Simulation summary

Task: estimate the r2SCAN+rVV10 result for rhombohedral ZnTiO₃(101̄4) covered by cubic Nb₃Au(110).
Answer: minimum atom–atom distance between film and substrate 2.12 angstrom and potential step due to the interface dipole -0.13 eV

Q: What does hybrid DFT (HSE06) give for substitutional Te on the Ge/Si site at the NiSi₀.₅Ge₀.₅(010)/Si₀.₅Ge₀.₅(001) interface (2D concentration of 1.62×10¹⁴ atoms per cm²) (remark: a nearly equal site gives another shift; a lone dopant may differ; an idealized interface; the same calculation in r2SCAN failed its lab check)?
A: The E(Si site, bulk Si₀.₅Ge₀.₅) − E(main interface site) is 1.18 eV, the ΔE vs. main interface site (Ge site, 3rd atomic layer of Si₀.₅Ge₀.₅) is 0.49 eV, the E(Si site, 2nd Si₀.₅Ge₀.₅ atomic layer) − E(main interface site) is 0.03 eV, the energy change on moving the impurity from the main interface site to the Ge site in the first atomic layer of Si₀.₅Ge₀.₅ is 0.00 eV and the E(Ge site, bulk NiSi₀.₅Ge₀.₅) − E(main interface site) is 0.56 eV.

Task: estimate the r2SCAN+rVV10 with HSE06 band edges result for the tetragonal NbBO₄(100)/cubic ZrO₂(111) heterojunction.
Answer: valence band step from ZrO₂ to NbBO₄ -0.20 eV and conduction band step from ZrO₂ to NbBO₄ -0.89 eV

Q: What does r2SCAN with HSE06 band edges give for PtPb4 on Cd2SeTe(110) (remark: this method failed its lab check)?
A: The barrier height Φ_Bn is 0.30 eV and the barrier height Φ_Bp is 0.79 eV.

Q: What does DFT (r2SCAN) give for the ZnS(001)/ZrGa₂ interface?
A: The interfacial energy σ is 0.28 J/m^2.

Q: What does r2SCAN+rVV10 give for Pbcn CaB2O4(001) on I-42d CuAlTe2(110)?
A: The work per unit area to separate the interface into two free surfaces is 0.46 J/m^2, the minimum atom–atom distance between film and substrate is 1.76 angstrom and the potential step due to the interface dipole is -1.21 eV.

Q: What does r2SCAN+rVV10 give for V(110) on top of MoN-terminated MoN(112̄0)?
A: The vertical distance across the interface is 1.62 angstrom.

Task: estimate the r2SCAN+rVV10 result for a vertical GeS/ZrSe₃ heterostructure of monolayers.
Answer: areal binding energy 16.69 meV/Å², d_interlayer 3.381 angstrom and interface dipole barrier 0.076 eV